{"formula": "hexagonal La2O3", "sg": "P-3m1, No. 164", "case": "complex formed by Al on the La site and Ge on the La site, -1 charge state, slightly distorted from Cs to C1 symmetry", "xc": "RPBE at r2SCAN's lattice", "interatomic distance d_Al–O from the defect Al, averaged over 4 adjacent O atoms [Å]": 1.812}